Calculated properties

| formula | symmetry | system | method | result |
|---|---|---|---|---|
| ordered AlP₀.₅As₀.₅ | Pm | [010] axis strained uniaxially by +0.8% | DFT (PBE) | a-axis length 6.860 Å; b lattice parameter 4.004 Å; lattice constant c 9.717 Å; calculated density 2.984 g cm⁻³; average nearest-neighbour interatomic distance 2.415 Å; shortest As–neighbor distance in the first coordination shell 2.446 Å |
| ScInGa₂O₆ | R3 | ε_biax = +1.5% in the (0001) plane | DFT (PBE) | theoretical band gap 2.66 eV |
| BaSrNb₂O₆ | P4/mmm | - | DFT (LDA) | density of states N(E) averaged over approximately EF ± 0.2 eV 0.237 states/eV per atom |
| Pb₂Si₄C₃Ge₃ | P3m1 | - | rev-vdW-DF2 | average volume per atom 17.9 Å³ per atom |